First-principles data

compound; space group; system; theory; remark; defect formation enthalpy ΔH_f [eV]
ScHf2ZrN4; No. 10; neutral Zr vacancy defect (Vac_{Zr}), 32-atom cell, from the pure elements; r2SCAN+SOC; doubtful: it includes the strain energy of another functional's geometry; 2.51